Simulation summary

Compound	Symmetry	Functional	Result	experiment
rhodium aluminide	P213	r²SCAN	volumetric mass density 7.85 g/cm3; E_hull (compound itself excluded from the hull) 184 meV/atom; cohesive energy Ec 5.50 eV per atom; density of states at the Fermi energy 0.16 per eV per atom	RhAl (Pm-3m): density 8.1 g/cm³ (X-ray)
CaLa2Gd2MgSi2O12	I41/acd	r²SCAN	volumetric mass density 5.47 g/cm3; E_hull (compound itself excluded from the hull) 96 meV/atom; cohesive energy Ec 6.58 eV per atom	-
CeSnGe	Cmcm	PBEsol	volumetric mass density 7.67 g/cm3; E_hull (compound itself excluded from the hull) 56 meV/atom; density of states at the Fermi energy 1.51 per eV per atom	-
Ba3Pd2	Pnnm	r²SCAN	volumetric mass density 5.63 g/cm3; E_hull (compound itself excluded from the hull) 28 meV/atom; cohesive energy Ec 3.34 eV per atom; density of states at the Fermi energy 0.43 per eV per atom	-
Ge2Ta2O9	C2/c	r²SCAN	volumetric mass density 7.83 g/cm3; E_hull (compound itself excluded from the hull) 48 meV/atom; cohesive energy Ec 6.24 eV per atom	-
KTi9Nb3Al2Sn2Bi2	C2/m	r²SCAN	volumetric mass density 6.25 g/cm3; E_hull (compound itself excluded from the hull) 49 meV/atom; cohesive energy Ec 4.56 eV per atom; density of states at the Fermi energy 0.83 per eV per atom	-
EuAl	Pmmn	r²SCAN	volumetric mass density 5.52 g/cm3; E_hull (compound itself excluded from the hull) -13 meV/atom; cohesive energy Ec 3.24 eV per atom; density of states at the Fermi energy 0.72 per eV per atom	-
LaCu2AlS4	P3121	r2SCAN+rVV10	volumetric mass density 4.41 g/cm3; E_hull (compound itself excluded from the hull) 33 meV/atom; cohesive energy Ec 4.88 eV per atom	-
Y3Co2B2N3	I4/mmm	r²SCAN	volumetric mass density 6.25 g/cm3; E_hull (compound itself excluded from the hull) -3 meV/atom; cohesive energy Ec 6.16 eV per atom; density of states at the Fermi energy 0.21 per eV per atom	-
YAl2N3	Cmc21	r²SCAN	volumetric mass density 4.12 g/cm3; E_hull (compound itself excluded from the hull) 99 meV/atom; cohesive energy Ec 5.92 eV per atom	-
Co2Rh2Ga3Al	Pn-3m	r²SCAN	volumetric mass density 9.14 g/cm3; E_hull (compound itself excluded from the hull) 26 meV/atom; cohesive energy Ec 4.60 eV per atom; density of states at the Fermi energy 0.24 per eV per atom	-
Rb2GaTaSe3S2	C2	r2SCAN+rVV10	volumetric mass density 4.52 g/cm3; E_hull (compound itself excluded from the hull) 35 meV/atom; cohesive energy Ec 4.21 eV per atom	-